DFT results

ScTi3Sb2 (I4mm) was studied in DFT (r2SCAN), where its site-projected magnetic moment of Sc equals 0.04 μ_B.

Cs2Ca2NpO6 (C2/m) was studied in r²SCAN+U, where its site-projected magnetic moment of Np equals 1.08 μ_B.